Within r²SCAN, RuPtGa2 (P4/mmm) is found to have a near-Fermi-level density of states (DOS, window half-width ≈ 0.4 eV) of 0.288 states/eV per atom.
Within HSE, a neutral N antisite on the As site (N(As)) in AlIn2N2As (Imm2) (30-atom cell) is found to have a near-Fermi-level density of states (DOS, window half-width ≈ 0.4 eV) of 0.033 states/eV per atom.
Within rev-vdW-DF2, Sc2Rh5B2Ge (P4/mbm) is found to have a near-Fermi-level density of states (DOS, window half-width ≈ 0.4 eV) of 0.274 states/eV per atom.
Within GGA-PBEsol, Au substituting for Ag in Hf3Mn2Ag (P4/mmm) (1 in 4) is found to have a near-Fermi-level density of states (DOS, window half-width ≈ 0.4 eV) of 0.870 states/eV per atom.